{"compound": "gaseous MoCl3(OMe)⁻", "system": "quartet, anion of: trichloro(methoxo)molybdenum", "method": "B2GP-PLYP-D3(BJ)//ωB97X-D3(BJ)", "remark": "the doublet is spin-contaminated, so the true gap may differ much", "Eel(doublet) − Eel(quartet) [eV]": 0.52}
{"compound": "gaseous Co(O2CH)2", "system": "name: bis(formato)cobalt", "method": "PBE0-D3(BJ)//ωB97X-D3(BJ)", "Eel(doublet) − Eel(quartet) [eV]": 0.60}
{"compound": "gaseous PtCl2⁺", "system": "quartet, cation of: platinum dichloride", "method": "B2GP-PLYP-D3(BJ)//ωB97X-D3(BJ)", "Eel(doublet) − Eel(quartet) [eV]": 0.11}
{"compound": "gaseous TiClI⁻", "system": "quartet, anion of: chloroiodotitanium", "method": "ωB97M-V//ωB97X-D3(BJ)", "remark": "a ground state's spin is unsure", "Eel(doublet) − Eel(quartet) [eV]": -0.04}
{"compound": "gaseous Rh(NH2)⁺", "system": "quartet, cation of: amidorhodium", "method": "B2GP-PLYP-D3(BJ)//ωB97X-D3(BJ)", "remark": "the doublet is spin-contaminated, so the true gap may differ much", "Eel(doublet) − Eel(quartet) [eV]": 0.25}
{"compound": "gaseous Ru(OMe)", "system": "name: methoxoruthenium", "method": "r²SCAN-D4//ωB97X-D3(BJ)", "remark": "the doublet is spin-contaminated, so the true gap may differ much", "Eel(doublet) − Eel(quartet) [eV]": 0.54}
{"compound": "gaseous MoOF", "system": "name: fluorooxomolybdenum", "method": "ωB97M-V//ωB97X-D3(BJ)", "remark": "the doublet is spin-contaminated, so the true gap may differ much", "Eel(doublet) − Eel(quartet) [eV]": 0.43}
{"compound": "gaseous RuCl(OH)⁺", "system": "quartet, cation of: chloro(hydroxo)ruthenium", "method": "B2GP-PLYP-D3(BJ)//ωB97X-D3(BJ)", "remark": "the doublet is spin-contaminated, so the true gap may differ much", "Eel(doublet) − Eel(quartet) [eV]": 0.51}
{"compound": "gaseous Co(iPr-amd)⁻", "system": "quartet, anion of: (N,N'-diisopropylacetamidinato)cobalt", "method": "r²SCAN-D4//ωB97X-D3(BJ)", "remark": "the doublet is spin-contaminated, so the true gap may differ much; a ground state's spin is unsure", "Eel(doublet) − Eel(quartet) [eV]": 0.34}
{"compound": "gaseous RhBr2", "system": "name: rhodium dibromide", "method": "ωB97M-V//ωB97X-D3(BJ)", "remark": "the doublet is spin-contaminated, so the true gap may differ much", "Eel(doublet) − Eel(quartet) [eV]": 0.44}
{"compound": "gaseous PdOBr", "system": "name: bromooxopalladium", "method": "PBE0-D3(BJ)//ωB97X-D3(BJ)", "remark": "the doublet is spin-contaminated, so the true gap may differ much", "Eel(doublet) − Eel(quartet) [eV]": 0.27}
{"compound": "gaseous MoOCl", "system": "name: chlorooxomolybdenum", "method": "ωB97M-V//ωB97X-D3(BJ)", "remark": "the doublet is spin-contaminated, so the true gap may differ much", "Eel(doublet) − Eel(quartet) [eV]": 0.39}
{"compound": "gaseous MoCpMe⁺", "system": "quartet, cation of: (cyclopentadienyl)(methyl)molybdenum", "method": "r²SCAN-D4//ωB97X-D3(BJ)", "Eel(doublet) − Eel(quartet) [eV]": 0.38}
{"compound": "gaseous Nb(NtBu)(OH)⁻", "system": "quartet, anion of: (tert-butylimido)(hydroxo)niobium", "method": "B2GP-PLYP-D3(BJ)//ωB97X-D3(BJ)", "remark": "the doublet is spin-contaminated, so the true gap may differ much; a ground state's spin is unsure", "Eel(doublet) − Eel(quartet) [eV]": 0.02}
{"compound": "gaseous RuFCl⁺", "system": "quartet, cation of: chlorofluororuthenium", "method": "B2GP-PLYP-D3(BJ)//ωB97X-D3(BJ)", "remark": "the doublet is spin-contaminated, so the true gap may differ much", "Eel(doublet) − Eel(quartet) [eV]": 0.53}
{"compound": "gaseous TaClBr2⁻", "system": "quartet, anion of: dibromochlorotantalum", "method": "PBE0-D3(BJ)//ωB97X-D3(BJ)", "Eel(doublet) − Eel(quartet) [eV]": 0.39}